Computed values

defect chalcopyrite Al₂CdTe₄; r2SCAN+rVV10; net spin moment: 0.0 μ_B/atom
rhombohedral DyNaS₂ (R3̄m, #166); DFT-r2SCAN (remark: 4f moments left out); net spin moment: 0.0 μ_B/atom